Simulation summary

ZrS (P4/nmm); LDA; density of states within about 0.4 eV of the Fermi energy: 0.633 states/eV per atom